{"compound": "zinc-blende Si0.5Ge0.5", "system": "B_Ge-P_Si, an ordered alloy, charge 0, C3v symmetry, local vibrational mode: the highest of 5, 2-fold degenerate", "method": "HSE06 at r²SCAN's lattice", "harmonic vibrational frequency (64-site supercell, single k-point) [cm⁻¹]": 610}
{"compound": "hydroxylated monoclinic HfO2(-111) slab carrying 2.3 bridging and 2.3 terminal OH groups per square nanometer", "system": "band of the rock of CH3 bonded to In (the higher in wavenumber of 2 such; 2 modes per cell) at the reacting site after the step O-H* + InMe3 → O-InMe2* + CH4, cell area 1.3 nm²", "method": "r²SCAN+rVV10", "remark": "such values missed their lab check in r2SCAN+rVV10; noisy force constants; the product may have lower forms", "intensity-weighted mean harmonic frequency [cm⁻¹]": 722, "ν̃_harm with H replaced by ²H [cm⁻¹]": 549}
{"compound": "pristine Mo(110)", "system": "band of the torsion of CH3 bonded to three Mo (mixed with the rock of CH3 bonded to three Mo; one mode per cell) at the reacting site after the step AlMe2(OiPr) → AlMe(OiPr)* + Me*, cell area 1.1 nm²", "method": "r²SCAN+rVV10", "remark": "such values missed their lab check in r2SCAN+rVV10; the product may have lower forms", "wave number (harmonic) [cm⁻¹]": 455, "ν̃_harm with H replaced by ²H [cm⁻¹]": 324}
{"compound": "a-InGaZnO4 terminated by OH at an areal density of 6.9 nm⁻²", "system": "band of the antisymmetric deformation of CH3 bonded to C (4 modes per cell) at the reacting site after the step O-AlMe(OiPr)* + H2O → O-Al(OH)(OiPr)* + CH4 (earlier: AlMe2(OiPr) monomer binds at O-H and loses Me as CH4), cell area 1.2 nm²", "method": "r²SCAN+rVV10", "remark": "such values missed their lab check in r2SCAN+rVV10; one small patch, and a learned potential made the glass; the product may have lower forms", "intensity-weighted mean harmonic frequency [cm⁻¹]": 1488, "ν̃_harm with H replaced by ²H [cm⁻¹]": 1071}
{"compound": "OH-terminated α-cristobalite SiO2(101) with 4.9 single Si-OH groups per nm²", "system": "band of the rock of CH3 bonded to N (mixed with the antisymmetric N-C stretch of CH3 bonded to N; the 2nd highest in wavenumber of 3 such; 8 modes per cell) at the reacting site after the step Zn-O-H* + Hf(NMe2)4 → Zn-O-Hf(NMe2)3* + HNMe2 (earlier: ZnMe2 binds at O-H and loses Me as CH4, then H2O replaces the grafted group's Me with OH, releasing CH4), cell area 1.6 nm²", "method": "PBEsol", "remark": "such values missed their lab check in r2SCAN+rVV10; the product may have lower forms", "intensity-weighted mean harmonic frequency [cm⁻¹]": 1079}
{"compound": "alpha-Al2O3", "system": "C_O-N_O, charge +1, C1 symmetry, local vibrational mode: the only one, mainly a stretch of N-C", "method": "HSE06 at r²SCAN's lattice", "remark": "its lab check passed, but had no case like this; the ground state's spin is unsure", "wave number within the harmonic approximation [cm⁻¹]": 1280}
{"compound": "AlN(10-10), with one OH on each top Al and one H on each top N", "system": "gain peak (mostly the N-H stretch of weakly hydrogen-bonded NH bonded to three Al; the higher in wavenumber of 2 such) in the infrared difference spectrum (after less before, reacting groups only, field normal to the surface, 20 cm-1 line width) of the step O-H* + MoO2Cl2 → O-MoO2Cl* + HCl, 0.9 nm² cell", "method": "r²SCAN+rVV10", "remark": "the product may have lower forms", "wave number (harmonic) [cm⁻¹]": 3384}
{"compound": "pristine Ru(0001)", "system": "band of the symmetric C-H stretch of CH3 bonded to C (one mode per cell) at the reacting site after the step AlMe2(OiPr) → AlMe(OiPr)* + Me*, cell area 1.0 nm²", "method": "PBEsol", "remark": "such values missed their lab check in r2SCAN+rVV10; the product may have lower forms", "wave number (harmonic) [cm⁻¹]": 2951}